Computed values

* Ni<sub>3</sub>CuBe<sub>2</sub> (P4/mmm, No. 123): r2SCAN+rVV10, for the best-conducting or the mean polarisation (remark: above a zero of ε1 at 4.52 eV that is too damped to count) ħω_p of the lowest plasmon (most conductive polarisation or polarisation average) 16.57 eV
* Bi<sub>6</sub>TaO<sub>12</sub> (R-3, No. 148): r2SCAN+rVV10, for the best-conducting or the mean polarisation ħω_p of the lowest plasmon (most conductive polarisation or polarisation average) 0.87 eV
* Ti<sub>2</sub>AlC MAX phase: r2SCAN, for the best-conducting or the mean polarisation (remark: above a zero of ε1 at 1.64 eV that is too damped to count) ħω_p of the lowest plasmon (most conductive polarisation or polarisation average) 16.83 eV
* Hf<sub>3</sub>AlC<sub>2</sub> MAX phase, wavelength: 580, thickness: 10: r2SCAN, for the best-conducting or the mean polarisation (remark: above a zero of ε1 at 1.66 eV that is too damped to count) ħω_p of the lowest plasmon (most conductive polarisation or polarisation average) 17.93 eV
* NiAs-type BeTe (P63/mmc): r2SCAN+rVV10, for the best-conducting or the mean polarisation (remark: above a zero of ε1 at 0.70 eV that is too damped to count) ħω_p of the lowest plasmon (most conductive polarisation or polarisation average) 17.98 eV
* ZrNi<sub>2</sub>Be<sub>3</sub> (P6/mmm, No. 191), wavelength: 539, thickness: 10: r2SCAN+rVV10, for the best-conducting or the mean polarisation (remark: above a zero of ε1 at 4.23 eV that is too damped to count) ħω_p of the lowest plasmon (most conductive polarisation or polarisation average) 18.37 eV
* CoSnGe (F-43m, No. 216): r2SCAN, for the best-conducting or the mean polarisation (remark: above a zero of ε1 at 1.40 eV that is too damped to count) ħω_p of the lowest plasmon (most conductive polarisation or polarisation average) 16.97 eV
* BaGaBi2 (C2/c): r2SCAN, for the best-conducting or the mean polarisation (remark: above a zero of ε1 at 0.94 eV that is too damped to count) ħω_p of the lowest plasmon (most conductive polarisation or polarisation average) 10.70 eV
* FeRh<sub>4</sub>Ga<sub>3</sub> (P4/mmm, No. 123): r2SCAN, for the best-conducting or the mean polarisation (remark: above a zero of ε1 at 0.43 eV that is too damped to count) ħω_p of the lowest plasmon (most conductive polarisation or polarisation average) 19.17 eV
* NaTl (sodium thallide) (Cmcm, No. 63): r2SCAN, for the best-conducting or the mean polarisation ħω_p of the lowest plasmon (most conductive polarisation or polarisation average) 9.54 eV
* Rb<sub>2</sub>Au<sub>3</sub> (Immm, No. 71): r2SCAN, for the best-conducting or the mean polarisation (remark: above a zero of ε1 at 1.13 eV that is too damped to count) ħω_p of the lowest plasmon (most conductive polarisation or polarisation average) 6.65 eV
* ErOsGa<sub>3</sub> (Pm-3m, No. 221): r2SCAN, for the best-conducting or the mean polarisation (remark: above a zero of ε1 at 1.04 eV that is too damped to count) ħω_p of the lowest plasmon (most conductive polarisation or polarisation average) 17.21 eV
* Nb<sub>3</sub>SiC (Cmcm, No. 63): r2SCAN+rVV10, for the best-conducting or the mean polarisation (remark: above a zero of ε1 at 1.18 eV that is too damped to count) ħω_p of the lowest plasmon (most conductive polarisation or polarisation average) 20.38 eV
* MgTaN<sub>2</sub> (I4<sub>1</sub>/amd, No. 141): r2SCAN, for the best-conducting or the mean polarisation ħω_p of the lowest plasmon (most conductive polarisation or polarisation average) 2.40 eV
* CaRhBi<sub>2</sub> (Cmcm, No. 63): r2SCAN, for the best-conducting or the mean polarisation (remark: above a zero of ε1 at 1.58 eV that is too damped to count) ħω_p of the lowest plasmon (most conductive polarisation or polarisation average) 13.47 eV
* CdSbAs (R3m, No. 160): r2SCAN, for the best-conducting or the mean polarisation ħω_p of the lowest plasmon (most conductive polarisation or polarisation average) 13.87 eV